Calculated properties

BaSi4O9 [P-6c2] | hybrid DFT (HSE06) | calculated minimum direct energy gap 6.40 eV
Ba2YAgO4 [P4/mmm] | hybrid DFT (HSE06) | calculated minimum direct energy gap 3.25 eV
Zr3SnO8 [P2] | hybrid DFT (HSE06) | calculated minimum direct energy gap 5.35 eV | calculated band gap including spin-orbit coupling 5.23 eV
K3AlO3 [C2/m, No. 12] | HSEsol | calculated minimum direct energy gap 4.65 eV | density 2.72 g/cm3 | energy above the convex hull of competing phases -20 meV atom⁻¹
BaSrLuBiO6 [Pc] | DFT (r2SCAN) | calculated minimum direct energy gap 2.58 eV
Mg2HgTe3 [Cc, No. 9] | hybrid DFT (HSE06) | calculated minimum direct energy gap 2.07 eV
Bi3InO6 [Cmc21, No. 36] | hybrid DFT (HSE06) | calculated minimum direct energy gap 3.16 eV | calculated band gap including spin-orbit coupling 2.75 eV
LiSnP [P63mc, No. 186] | r2SCAN+rVV10 | calculated minimum direct energy gap 1.66 eV
MgMnTi2O6 [R3, No. 146] | hybrid DFT (HSE06) | calculated minimum direct energy gap 3.67 eV | density 4.29 g/cm3 | energy above the convex hull of competing phases 4 meV atom⁻¹
zinc-blende MgO | hybrid DFT (HSE06) | calculated minimum direct energy gap 5.29 eV [experimental value: MgO (Fm-3m): band gap = 7.7 eV (direct, optical)]
CdIn4As4S [R3m, No. 160] | hybrid DFT (HSE06) | calculated minimum direct energy gap 0.42 eV | calculated band gap including spin-orbit coupling 0.29 eV
Ba5Au2O8 [I4/mmm, No. 139] | hybrid DFT (HSE06) | calculated minimum direct energy gap 2.84 eV | calculated band gap including spin-orbit coupling 2.85 eV | density 7.67 g/cm3 | energy above the convex hull of competing phases -9 meV atom⁻¹
Hg3Zn2TeSe4 [Imm2] | hybrid DFT (HSE06) | calculated minimum direct energy gap 0.27 eV | calculated band gap including spin-orbit coupling 0.20 eV
CuBSeS [I212121, No. 24] | hybrid DFT (HSE06) | calculated minimum direct energy gap 2.56 eV | density 4.96 g/cm3
Ag2MgTe2 [P-3m1] | hybrid DFT (HSE06) | calculated minimum direct energy gap 1.45 eV | calculated band gap including spin-orbit coupling 1.11 eV
tetragonal scheelite BiVO4 | hybrid DFT (HSE06) | calculated minimum direct energy gap 3.37 eV | calculated band gap including spin-orbit coupling 3.10 eV